Calculated properties

Compound & System & Theory & Remark & Result \\
\hline
amorphous SiO$_{2}$ with a surface OH density of 4.1 nm⁻² & band of the O-H stretch of hydrogen-bonded OH bonded to Si (the lower in wavenumber of 2 such; one mode per cell), 1.5 nm² cell & r2SCAN+rVV10 & such values missed their lab check in r2SCAN+rVV10; one small patch, and a learned potential made the glass & harmonic frequency ω 3443 1/cm; harmonic wavenumber after deuteration (H → D) 2510 1/cm \\
clean Si(111)-2×2 with adatoms & band of the Si-B stretch of BH3 bonded to Si (mixed with the motion of the slab's own bonds; one mode per cell) at the reacting site after the step B2H6(g) → BH3* + BH3(g) (at an adatom and the nearest rest atom (bare Si and bare Si)), 1.5 nm² cell & rev-vdW-DF2 & the product may have lower forms & harmonic frequency ω 530 1/cm \\